Calculated properties

ScRbGeCl6 in P312, biaxially strained by -0.75% in the (10-10) plane
functional: HSE06
mass per unit volume: 2.402 g/cc
mean nearest-neighbour (NN) spacing: 2.604 Å
min. Ge–1NN distance: 2.644 Å
d_max from Ge to its first coordination shell: 2.699 Å
out-of-plane strain normal to (10-10): 0.822 %

BaCa3O4 in P63/mmc
functional: r2SCAN
mass per unit volume: 4.211 g/cc
mean nearest-neighbour (NN) spacing: 2.512 Å
lattice parameter a: 6.939 Å
lattice parameter c: 6.082 Å
average distance between Ba and its 6 nearest neighbours: 2.515 Å
average distance between Ca and its 6 nearest neighbours: 2.515 Å

BiInY6CO in F-43m
functional: r2SCAN
mass per unit volume: 6.461 g/cc
mean nearest-neighbour (NN) spacing: 2.612 Å
lattice parameter a: 9.691 Å
average distance between O and its 6 nearest neighbours: 2.441 Å
average distance between C and its 6 nearest neighbours: 2.404 Å

VZr2C2N in I4/mmm
functional: r2SCAN
mass per unit volume: 6.329 g/cc
mean nearest-neighbour (NN) spacing: 2.119 Å
lattice parameter a: 3.267 Å
lattice parameter c: 13.35 Å
mean distance between the vanadium site and the 6 closest atoms: 2.240 Å

Zn3SrS4 in P4/mmm
functional: r2SCAN
mass per unit volume: 4.346 g/cc
mean nearest-neighbour (NN) spacing: 2.439 Å
lattice parameter a: 3.926 Å
lattice parameter c: 10.21 Å
mean distance between the zinc site and the 6 closest atoms: 2.673 Å

wurtzite BeTe in P6_3mc
functional: r2SCAN
mass per unit volume: 4.996 g/cc
mean nearest-neighbour (NN) spacing: 2.450 Å
lattice parameter a: 3.989 Å
lattice parameter c: 6.590 Å
minimum Be–neighbor distance d_min: 2.450 Å
observed: BeTe (zincblende, F-43m): density = 5.09 g/cm³ (calculated (X-ray) density)

HfNb5 in C2/m
functional: r2SCAN
mass per unit volume: 9.549 g/cc
mean nearest-neighbour (NN) spacing: 2.830 Å
lattice parameter a: 10.06 Å
b-axis lattice constant: 4.651 Å
lattice parameter c: 5.902 Å
∠(a, c) of the conventional cell: 125.9 °

Al4Ni in I4/mmm
functional: PBEsol
mass per unit volume: 3.833 g/cc
mean nearest-neighbour (NN) spacing: 2.600 Å
lattice parameter a: 2.774 Å
lattice parameter c: 18.76 Å
mean distance between the nickel site and the 12 closest atoms: 2.581 Å

In2FeSi in P6_3/mmc
functional: PBEsol
mass per unit volume: 7.352 g/cc
mean nearest-neighbour (NN) spacing: 2.581 Å
lattice parameter a: 4.041 Å
lattice parameter c: 10.01 Å
mean distance between the indium site and the 11 closest atoms: 2.949 Å

Ge2MnTe4 in C2/m
functional: r2SCAN
mass per unit volume: 6.031 g/cc
mean nearest-neighbour (NN) spacing: 2.749 Å
lattice parameter a: 14.97 Å
b-axis lattice constant: 3.987 Å
lattice parameter c: 7.195 Å
∠(a, c) of the conventional cell: 114.3 °

Al2Cu2WCr in P4mm
functional: r2SCAN
mass per unit volume: 8.738 g/cc
mean nearest-neighbour (NN) spacing: 2.521 Å
average distance between Cr and its 14 nearest neighbours: 2.756 Å
average distance between W and its 14 nearest neighbours: 2.782 Å

Ti4WMo3C4 in R3m
functional: r2SCAN
mass per unit volume: 7.794 g/cc
mean nearest-neighbour (NN) spacing: 2.090 Å
lattice parameter a: 5.952 Å
lattice parameter c: 14.82 Å
mean distance between the tungsten site and the 3 closest atoms: 2.096 Å